Computed values

1. GaAlSb2 in P-4m2, Cu on Al's site, an ordered alloy: DFT-HSE06 Cu–Sb nearest-neighbour bond length for charge -1 2.53 angstrom, displacement of Cu from the lattice site in charge state -1 0.02 angstrom, Cu–Sb nearest-neighbour bond length for charge -2 2.53 angstrom, displacement of Cu from the lattice site in charge state -2 0.01 angstrom